First-principles data

When the tin–magnesium complex (SnC–MgC) in C [Fd$\bar{3}$m] (charge 0, atom: Sn with 6 C at 1.97 to 2.32 Å and 1 Mg at 2.26 Å, part of the defect) is calculated with r2SCAN ΔSCF (remark: such values missed their lab check, which had only other elements; one k-point can split like atoms by about 0.3 eV), the Sn 3d XPS chemical shift vs. Sn on the C site (q = 0) is -0.15 eV, the Sn 3d BE shift due to initial-state effects, relative to the Sn-on-C defect at q = 0 is -0.20 eV and the final-state screening term in ΔE$_{B}$(Sn 3d) relative to Sn_C(q = 0) is 0.05 eV.
When the vacancy–tin complex (VO–SnHf) in monoclinic HfO$_{2}$ [P2$_{1}$/c] (charge -2, on the O site with 3 Hf at 2.04 to 2.14 Å, atom: Sn with 4 O at 2.16 to 2.60 Å, part of the defect) is calculated with r2SCAN ΔSCF (remark: such values missed their lab check, which had only other elements), the Sn 3d XPS chemical shift vs. Sn on the Hf site (q = 0) is -3.01 eV, the Sn 3d BE shift due to initial-state effects, relative to the Sn-on-Hf defect at q = 0 is -2.38 eV and the final-state screening term in ΔE$_{B}$(Sn 3d) relative to Sn_Hf(q = 0) is -0.63 eV.